| Crystal | Symmetry | Case | Functional | Remark | Result |
|---|---|---|---|---|---|
| clean (101)-oriented anatase-type TiO₂ surface | - | F atom (bonded to Ti of the surface; F-surface Ti 1.75 Å) of reacted XeF2 (split into Xe (with no bond to the surface) and 2 × F (on Ti)), adsorbate coverage of 0.86 per nm² | r²SCAN+rVV10 | other products may be lower | height above the adsorbate-free surface's top heavy atom 1.4 Å |
| RuAl(110)/FE-Hf₀.₅Zr₀.₅O₂(001) (Pca2_1)/RuAl(110) junction at zero bias (short circuit) | - | film 8 cation planes thick, ordered alloy, RuAl (CsCl type) coherently strained to the film, abrupt single-domain model, polarization relative to cubic fluorite, top interface with 1/2 N added per outermost cation, polarized toward the top interface | RPBE on r²SCAN+rVV10 geometries | not checked against measurements; includes any change in the interface's reconstruction | energy change from the stoichiometric interface (relative to N2 at 0 K, uncorrected) -0.79 eV per N added |
| strontium and tungsten co-doped HfO₂, antipolar orthorhombic phase (Pbca), at 3.12% and 3.12% of cation sites, respectively | - | no applied stress, one SQS realization with cell contents Hf₃₀SrWO₆₄ | r²SCAN+rVV10 | - | effective coordination number of O 3.4; mean bond length of O 2.125 Å |
| gaseous CF3I | - | name: trifluoroiodomethane | binary-encounter-Bethe (BEB) theory on G0W0 levels//ωB97X-D3(BJ) | not checked against measurements | total electron-impact ionization cross section at 12 eV 0.384 Å²; total electron-impact ionization cross section at 15 eV 1.37 Å²; total electron-impact ionization cross section at 20 eV 3.07 Å²; total electron-impact ionization cross section at 30 eV 5.96 Å²; total electron-impact ionization cross section at 50 eV 8.59 Å²; total electron-impact ionization cross section at 70 eV 9.39 Å² |
| WBr₅ adsorbed on Si-terminated tetragonal WSi₂(112) precovered with 3.2 N(CH₃)₂ per nm² | - | surface cell area 1.24 nm² | rev-vdW-DF2 | - | shortest bond from adsorbate W to surface Si 2.46 Å; shortest bond from adsorbate Br to surface Si 2.48 Å; shortest bond from adsorbate Br to surface W 2.96 Å; longest W-Br bond length within the adsorbate 2.66 Å |
| CH₃CH(CH)N adsorbed on the Co/Si-terminated CoSi₂(110) surface | - | - | rev-vdW-DF2 | - | net Bader charge on the adsorbate -2.56 e; work function change on adsorption (one adsorbate per 1.21 nm²) -0.45 eV; highest harmonic wavenumber of the adsorbate 3024 cm-1 |
| aqueous half-reaction [Cu(C2H3O2)3(H2O)2]⁻ + e⁻ ⇌ [Cu(C2H3O2)3]²⁻ + 2 H2O | - | ligand, in any protonation state: acetate | ωB97M-V/SMD//B3LYP-D4 with 12 explicit outer waters | the method's mean absolute error on like measurements is 0.19 V | standard reduction potential vs SHE -0.05 V |
| the reaction SiH2Cl2* → SiH2Cl* + Cl* on Si-terminated TaSi2(10-12) precovered with 7.9 Br per nm² | - | 1.53 nm² cell | harmonic transition-state theory on r²SCAN+rVV10//rev-vdW-DF2 | the same calculation in rev-vdW-DF2 missed its lab check on clean surfaces' barriers; the surface itself rearranges; an adsorbed state may be short-lived; it may split as it lands; the layer has a lower arrangement that the search missed; the layer rearranges into a higher form than its reference, and a lower one may exist; may include a further rebuilding of the surface; only an estimate, as no saddle converged | log10 of the forward rate constant in s⁻¹ (200 °C) -15.7; log10 of the forward rate constant in s⁻¹ (300 °C) -11.2; log10 of the forward rate constant in s⁻¹ (400 °C) -7.9 |
| β-Si₃N₄(0001) surface with 6.0 F atoms and 6.0 NH groups per nm² | - | etch step (*N)2(*NH)SiF + HCl(g) → (*N)(*NH)SiClF + *NH (HCl breaking the Si-N back bond (to *N)), 1.50 nm² surface cell | r²SCAN+rVV10 | - | length of the new Si-Cl bond in the product 2.10 Å; length of the new N-H bond in the product 1.01 Å |
| Si₀.₅Ge₀.₅(100)-p(2×2) (clean, asymmetric-dimer model) | - | O atom (bonded to Mo, and to Si of the surface) of intact adsorbed MoO2Cl2, adsorbate coverage of 0.82 per nm² | HSE06 ΔSCF on r²SCAN+rVV10 geometries | its lab check passed, but had no case like this; one random arrangement of the alloy; at best metastable, as a reacted form is lower; less sure, as electrons probably drifted into a level that the hole pulls down | core-level O 1s binding energy (from the vacuum level of the adsorbate-free surface, calibrated to one measured line) 536.01 eV |
| Rh (rhodium) | Fm3̄m | kink in a ledge lying along [011] on the (100) surface plane, 11-fold coordinated Rh site (neighbors within 3.20 Å) on vicinal (29 5̄ 3) with 9.7 Å wide terraces and a kink–kink distance of 10.7 Å, no reconstruction | DFT (PBEsol) | - | outward displacement from the bulk site (normal to the vicinal surface) 0.03 Å; mean change in its bond lengths from the bulk -0.6 %; centre of its occupied d states (relative to the Fermi level) -2.99 eV |
| isolated Hf adatom at the B-type step (triangular microfacet) on Pd(111) | - | - | transition-state theory on PBEsol | the same calculation in r2SCAN+rVV10 missed its lab check on barriers; the adatom is metastable, as it's lower once it enters or rearranges the surface; the program warned about an electronic state; the prefactor is assumed, and may be tenfold off; only a scale, as the barrier is under 3 kT | rate per path of descending the step by exchange (25 °C) 1.5e+12 s⁻¹; rate per path of descending the step by exchange (100 °C) 1.7e+12 s⁻¹; rate per path of descending the step by exchange (250 °C) 1.8e+12 s⁻¹; rate per path of descending the step by exchange (400 °C) 1.9e+12 s⁻¹ |
| the gas-phase abstraction SiF4 + GeH3 → SiF3 + GeH3F | - | - | transition-state theory with Eckart tunneling on r²SCAN-D4//ωB97X-D3(BJ) | - | log10 of the rate constant in cm³ molecule⁻¹ s⁻¹ (100 °C, high-pressure limit) -33.7; log10 of the rate constant in cm³ molecule⁻¹ s⁻¹ (200 °C, high-pressure limit) -29.2; log10 of the rate constant in cm³ molecule⁻¹ s⁻¹ (300 °C, high-pressure limit) -26.3; log10 of the rate constant in cm³ molecule⁻¹ s⁻¹ (400 °C, high-pressure limit) -24.2 |
| reaction HCl* + O* → OH* + Cl* on Si-terminated ZrSi2(021) (axes c < a < b) | - | - | optB88-vdW//rev-vdW-DF2 | not checked against measurements | reaction energy (each species adsorbed separately) -1.30 eV |
| Si₃H₈ on the Si-terminated IrSi(011) surface (axes b < a < c) with a precoverage of 7.6 Si per nm² | - | surface cell area 1.57 nm² | r²SCAN+rVV10//rev-vdW-DF2 | the same calculation in rev-vdW-DF2 missed its lab check on clean surfaces | adsorption energy (negative if bound) -0.60 eV |
| substitutional W on the Hf site adjacent to a S vacancy in freestanding single-layer 1T-HfS₂ | - | - | hybrid DFT (HSE06) | a charge is only barely stable; such values missed their lab check | transition level above valence band (0/-1) 2.14 eV; transition level below conduction band (0/-1) 0.04 eV; transition level relative to the vacuum level (0/-1) -4.92 eV |